Computed values

crystal  symmetry  functional  density of states within about 0.2 eV of the Fermi energy [states/eV per atom]
BaCu4As2  R-3m  WC  0.292